Calculated properties

CdZn2Te3 (Cc), under biaxial strain of +0.75% in the (001) plane | DD-RSH-CAM | theoretical smallest direct gap 2.167 eV
PtAgC4N4 (Cmcm), using the NiAgC4N4 cell parameters | rVV10 (remark: without LO-TO splitting) | top optical phonon 2273 cm⁻¹
CsZnI3 (Cmc21), at 3 GPa | PBEsol | theoretical smallest direct gap 2.648 eV
platinum (Fm-3m), (110)-plane biaxial strain: +1%, cell clamped out of plane | r²SCAN+SOC | density of states within about 0.2 eV of the Fermi level 1.621 states/eV per atom | mean Fermi velocity 4.005 10⁵ m/s | Drude plasma energy (mean over directions) 7.384 eV | resistivity times mean free path, ρλ (mean over directions) 4.470 10⁻¹⁶ Ω m² | energy relative to the unstrained cell 5.272 meV/atom | mean in-plane stress, positive in tension 5.392 GPa [expt.: unstrained Pt (Fm-3m): plasma energy 5.1 eV]